Simulation summary

Calculations on triclinic Ti7LaO12 in #1 (gap: own, wavelength: 589, thickness: 30) with r2SCAN+U yield a calculated height of the onset of absorption above the band gap of 0.12 eV, a calculated Kane energy of the transition across the least direct gap of 0.06 eV, a refractive index at 589 nm of 1.99 and a birefringence at 589 nm of 0.103.

Calculations on monoclinic LaSbS4 in #7 with an independent-particle absorption spectrum (r2SCAN, shifted to HSE06's gap) yield a calculated height of the onset of absorption above the band gap of 0.66 eV.

Calculations on Pb4La4Ti7O24 in P3 (gap: own, wavelength: 775, thickness: 500) with DFT-r2SCAN yield a calculated height of the onset of absorption above the band gap of 0.21 eV, a calculated Kane energy of the transition across the least direct gap of 0.02 eV, a refractive index at 775 nm of 2.49 and a birefringence at 775 nm of 0.103.

With an independent-particle absorption spectrum (r2SCAN, shifted to HSE06's gap), we obtain for trigonal Cu2Ge2HI3 in #156 a calculated height of the onset of absorption above the band gap of 0.01 eV, a birefringence at 589 nm of 0.100 and a refractive index at 589 nm of 2.74.

With an independent-particle absorption spectrum (r2SCAN, shifted to HSE06+D3's gap), we obtain for tetragonal Bi2SrNa4 in #141 a calculated height of the onset of absorption above the band gap of 0.11 eV.

Calculations on hexagonal NbNaO2 in #194 with an independent-particle absorption spectrum (r2SCAN, shifted to HSE06's gap) yield a calculated height of the onset of absorption above the band gap of 0.11 eV, a birefringence at 589 nm of 1.365 and a refractive index at 589 nm of 3.06.

Calculations on Cs4Pr2Se3S4 in P2 (gap: HSE06, wavelength: 589, thickness: 500) with an independent-particle absorption spectrum (r2SCAN, shifted to HSE06's gap) (remark: 4f levels left out) yield a calculated height of the onset of absorption above the band gap of 0.21 eV, a refractive index at 589 nm of 2.50 and a birefringence at 589 nm of 0.765.

With an independent-particle absorption spectrum (r2SCAN, shifted to HSE06's gap), we obtain for hexagonal CrAlLa3S7 in #173 a calculated height of the onset of absorption above the band gap of 0.02 eV, a birefringence at 589 nm of 1.679 and a refractive index at 589 nm of 2.18.

Calculations on hexagonal MoNb3Na3Te8 in #194 with an independent-particle absorption spectrum (r2SCAN+rVV10, shifted to HSE06's gap) yield a calculated height of the onset of absorption above the band gap of 0.16 eV, a birefringence at 589 nm of 0.438 and a refractive index at 589 nm of 3.57.

With an independent-particle absorption spectrum (r2SCAN, shifted to HSE06's gap), we obtain for monoclinic Cd3MgSi4P8 in #9 (gap: HSE06, wavelength: 589, thickness: 500) a calculated height of the onset of absorption above the band gap of 0.46 eV, a refractive index at 589 nm of 3.23 and a birefringence at 589 nm of 0.059.

With an independent-particle absorption spectrum (r2SCAN, shifted to HSE06's gap), we obtain for trigonal K2TeSe in #157 a calculated height of the onset of absorption above the band gap of 2.25 eV, a birefringence at 589 nm of 0.907 and a refractive index at 589 nm of 2.25.

Calculations on hexagonal Mg3As2I12 in #177 with an independent-particle absorption spectrum (r2SCAN, shifted to HSE06's gap) yield a calculated height of the onset of absorption above the band gap of 0.03 eV, a birefringence at 589 nm of 0.032 and a refractive index at 589 nm of 1.93.